Calculated properties

DFT-PBE run on Ti3N in P6322 finished: ρ = 4.71 g/cm3, formation energy with respect to competing phases = 17 meV/atom, cohesive energy per atom = 6.25 eV/atom, total DOS at the Fermi energy = 0.41 per eV per atom
DFT-r2SCAN run on U2Si in C2/m, non-spin-polarized finished: ρ = 14.38 g/cm3, cohesive energy per atom = 5.46 eV/atom, total DOS at the Fermi energy = 1.817 per eV per atom
DFT-r2SCAN run on Na2CuInF7 in Imma finished: ρ = 4.03 g/cm3, formation energy with respect to competing phases = 12 meV/atom, cohesive energy per atom = 3.95 eV/atom
r2SCAN+U run on BaMn3O4 in P21 finished: ρ = 4.80 g/cm3
r2SCAN+U run on LiMnFeO4 in Cm finished: ρ = 4.36 g/cm3, formation energy with respect to competing phases = 47 meV/atom
DFT-r2SCAN run on Sr3PuN4 in Fmm2 finished: ρ = 6.68 g/cm3, formation energy with respect to competing phases = 3 meV/atom, cohesive energy per atom = 4.51 eV/atom
DFT-r2SCAN run on BaGdCuTe3 in Cmcm finished: ρ = 6.42 g/cm3, cohesive energy per atom = 4.26 eV/atom
DFT-r2SCAN run on ZnBeGe2N4 in I-42m finished: ρ = 5.64 g/cm3, formation energy with respect to competing phases = 35 meV/atom, cohesive energy per atom = 4.54 eV/atom